Computed values

With r²SCAN+rVV10, we obtain for PbSnS2 [No. 38] a V/N of 25 A^3/atom.
With DFT (PBEsol), we obtain for AgBiSb2Te4 [No. 69] a V/N of 29 A^3/atom.
With r²SCAN+D3(BJ), we obtain for Ca6SO2Br6 [No. 162] a V/N of 25 A^3/atom.
With r2SCAN meta-GGA, we obtain for CoPt3GeSi3 [No. 6] a V/N of 14 A^3/atom.